Formula & Symmetry & Method & Result \\
\hline
NbIrCuAl & F-43m, cubic & r²SCAN & average net Bader charge per Nb atom 1.32 e; average net Bader charge per Ir atom -2.73 e; average net Bader charge per Cu atom -0.38 e; average net Bader charge per Al atom 1.80 e \\
Ra$_2$YO$_3$Cl & P4/nmm, tetragonal & r²SCAN & average Bader volume of Ra 28.6 Å^3; average Bader volume of Y 12.7 Å^3; average Bader volume of O 16.6 Å^3; average Bader volume of Cl 31.6 Å^3 \\
Rb$_2$NiPu$_3$O$_{12}$ & P-1, triclinic & r2SCAN+U & E$_f$ -2.23 eV atom⁻¹ \\
Bi$_6$O$_8$F & R-3, rhombohedral & r²SCAN & unscreened intraband plasma energy 2.43 eV; smallest eigenvalue of the unscreened plasma frequency tensor 2.33 eV; lowest-energy plasmon 1.31 eV; optical transparency window width ΔE above the plasmon 2.06 eV; α$_s$ (opaque sample) 78 %; visible light transmittance of a 10 nm film 86 % \\